First-principles data

With DFT (LDA), we obtain for orthorhombic Ca2 S1 Se2 Sn1 (Imm2) (+1.5% biaxial strain in the (001) plane) a volume of 24.9 Å³/atom.